At the LDA+U level, Pb3In2O5F2 (I4/mmm) shows a hole mass (harmonic mean over directions) of 0.760 m_e.